crystal, symmetry, case, theory, result, expt.
Zn₁₅SnGe₈Si₈As₃₂, "P4̄, No. 81", -, r2SCANh, theoretical density 5.01 g/cc; formation energy ΔE_cp relative to the most competing phases 38 meV atom⁻¹, -
Hf₇O₁₃(CO₃), "P2₁, No. 4", -, r2SCAN meta-GGA, theoretical density 9.19 g/cc; formation energy ΔE_cp relative to the most competing phases 43 meV atom⁻¹; cohesive energy 7.52 eV atom⁻¹, -
SnV₂Br₆, "P2/m, No. 10", -, r2SCAN meta-GGA, theoretical density 4.21 g/cc; formation energy ΔE_cp relative to the most competing phases 72 meV atom⁻¹; cohesive energy 3.36 eV atom⁻¹, -
FeInV₂O₈, "Pnnm, No. 58", -, r2SCAN+U, theoretical density 4.34 g/cc; formation energy ΔE_cp relative to the most competing phases 10 meV atom⁻¹, -
LiSiSe₂, "P2/m, No. 10", -, r2SCAN meta-GGA, theoretical density 3.59 g/cc; formation energy ΔE_cp relative to the most competing phases 8 meV atom⁻¹; cohesive energy 3.69 eV atom⁻¹, -
Ti₁₅Ga₅Sn₄, "I4/mcm, No. 140", -, r2SCAN meta-GGA, theoretical density 6.13 g/cc; formation energy ΔE_cp relative to the most competing phases 8 meV atom⁻¹; cohesive energy 4.53 eV atom⁻¹; DOS at E_F 0.65 per eV per atom, -
WNi12Sn2Te2, I4mm, -, DFT (PBEsol), theoretical density 10.04 g/cc; formation energy ΔE_cp relative to the most competing phases 27 meV atom⁻¹; DOS at E_F 0.59 per eV per atom, -
HfRe₂, "P6₃/mmc, No. 194", -, r2SCAN meta-GGA, theoretical density 17.83 g/cc; formation energy ΔE_cp relative to the most competing phases -127 meV atom⁻¹; cohesive energy 7.59 eV atom⁻¹; DOS at E_F 0.67 per eV per atom, -
KNdS2, R-3m, -, r2SCAN+rVV10, theoretical density 3.74 g/cc; formation energy ΔE_cp relative to the most competing phases -163 meV atom⁻¹, -
Hf₁₅NbGe₁₆, "Cm, No. 8", -, DFT-LDA, theoretical density 11.83 g/cc; formation energy ΔE_cp relative to the most competing phases 25 meV atom⁻¹; DOS at E_F 0.27 per eV per atom, -
Hf₁₀Ta₂Be₄HgSi₈Te₄, "C2/m, No. 12", -, r2SCAN+rVV10, theoretical density 9.44 g/cc; DOS at E_F 0.28 per eV per atom, -
CuNiF₆, "P1̄, No. 2", -, HSE06 hybrid DFT, theoretical density 4.40 g/cc, -
ThNiRhGa₂, "P4/nmm, No. 129", -, r2SCAN meta-GGA, theoretical density 10.15 g/cc; formation energy ΔE_cp relative to the most competing phases -7 meV atom⁻¹; cohesive energy 5.11 eV atom⁻¹; DOS at E_F 0.64 per eV per atom, -
FeTi₃TaO₁₀, "Imma, No. 74", -, r2SCAN+U, theoretical density 5.02 g/cc; formation energy ΔE_cp relative to the most competing phases 39 meV atom⁻¹, -
ScVTe₂, "P3̄m1, No. 164", -, r2SCAN+rVV10, theoretical density 6.07 g/cc; formation energy ΔE_cp relative to the most competing phases 80 meV atom⁻¹; cohesive energy 4.52 eV atom⁻¹; DOS at E_F 0.60 per eV per atom, -
Mg₂GeSiP₄, "I4̄, No. 82", -, r2SCAN+rVV10, theoretical density 2.66 g/cc; formation energy ΔE_cp relative to the most competing phases 5 meV atom⁻¹; cohesive energy 3.79 eV atom⁻¹, -
MnNiSi, "F4̄3m, No. 216", -, r2SCAN meta-GGA, theoretical density 5.81 g/cc; formation energy ΔE_cp relative to the most competing phases 200 meV atom⁻¹; cohesive energy 4.50 eV atom⁻¹; DOS at E_F 0.44 per eV per atom, -
CaLaCu₄, "Imm2, No. 44", -, r2SCAN meta-GGA, theoretical density 6.29 g/cc; formation energy ΔE_cp relative to the most competing phases 16 meV atom⁻¹; cohesive energy 3.74 eV atom⁻¹; DOS at E_F 0.54 per eV per atom, -
ZrRuTe, "P4/nmm, No. 129", -, r2SCAN meta-GGA, theoretical density 7.55 g/cc; formation energy ΔE_cp relative to the most competing phases 384 meV atom⁻¹; cohesive energy 5.19 eV atom⁻¹; DOS at E_F 0.58 per eV per atom, -
copper monotelluride (CuTe), "F4̄3m, No. 216", -, r2SCAN meta-GGA, theoretical density 6.37 g/cc; formation energy ΔE_cp relative to the most competing phases 35 meV atom⁻¹; cohesive energy 3.14 eV atom⁻¹; DOS at E_F 0.74 per eV per atom, "CuTe (Pmmn): cohesive energy = 578 kJ/mol, or 3 eV per atom (heats of formation); CuTe (orthorhombic, Pmmn): density = 7.09 g/cm³ (298 K)"
TiNbB₄, "P6/mmm, No. 191", -, r2SCAN meta-GGA, theoretical density 5.75 g/cc; formation energy ΔE_cp relative to the most competing phases -4 meV atom⁻¹; cohesive energy 6.91 eV atom⁻¹; DOS at E_F 0.23 per eV per atom, -
Lu3Cu3AlSi2, Cmc21, -, r2SCAN meta-GGA, theoretical density 8.39 g/cc; formation energy ΔE_cp relative to the most competing phases 34 meV atom⁻¹; cohesive energy 4.77 eV atom⁻¹; DOS at E_F 0.25 per eV per atom, -
MgSnO₂(OH)₂, "Pm, No. 6", -, r2SCAN+rVV10, theoretical density 4.39 g/cc; formation energy ΔE_cp relative to the most competing phases 77 meV atom⁻¹; cohesive energy 4.54 eV atom⁻¹, -
Sc4Nb4F27, I4/mmm, -, r2SCAN meta-GGA, theoretical density 3.31 g/cc; formation energy ΔE_cp relative to the most competing phases 38 meV atom⁻¹; cohesive energy 5.53 eV atom⁻¹; DOS at E_F 0.05 per eV per atom, -
LiZn2InS4, I-4, -, r2SCAN+rVV10, theoretical density 3.82 g/cc; formation energy ΔE_cp relative to the most competing phases 7 meV atom⁻¹; cohesive energy 3.53 eV atom⁻¹, -
CuTiVO5, P-1, no spin, r2SCAN meta-GGA, theoretical density 4.33 g/cc; cohesive energy 5.85 eV atom⁻¹, -
Ba₂LaZr₃AsO₈, "Pmma, No. 51", -, r2SCAN meta-GGA, theoretical density 6.02 g/cc; formation energy ΔE_cp relative to the most competing phases 55 meV atom⁻¹; cohesive energy 6.70 eV atom⁻¹, -
M-yttrium tantalate, "C2/c, No. 15", -, r2SCAN meta-GGA, theoretical density 7.54 g/cc; formation energy ΔE_cp relative to the most competing phases -62 meV atom⁻¹; cohesive energy 7.47 eV atom⁻¹, YTaO4 (phase not stated): density = 7.5 g/cm³ (Nb-activated phosphor)
BaMo2O5F4, P21, -, r2SCAN+rVV10, theoretical density 4.86 g/cc; formation energy ΔE_cp relative to the most competing phases 37 meV atom⁻¹; cohesive energy 5.42 eV atom⁻¹, -
wurtzite MnO, P63mc, -, r2SCAN meta-GGA, theoretical density 4.58 g/cc; formation energy ΔE_cp relative to the most competing phases 8 meV atom⁻¹; cohesive energy 4.94 eV atom⁻¹, "MnO (Fm-3m): density = 5.4 g/cm³ (given as specific gravity); MnO (rock-salt, Fm-3m): cohesive energy = 4.75 eV per atom"
orthorhombic zinc tin nitride, "Pna2₁, No. 33", -, r2SCAN meta-GGA, theoretical density 6.54 g/cc; formation energy ΔE_cp relative to the most competing phases -71 meV atom⁻¹; cohesive energy 3.67 eV atom⁻¹, -
GaCr₂O₅, "Cmcm, No. 63", -, r2SCAN+rVV10, theoretical density 4.94 g/cc; formation energy ΔE_cp relative to the most competing phases 83 meV atom⁻¹; cohesive energy 5.30 eV atom⁻¹; DOS at E_F 0.41 per eV per atom, -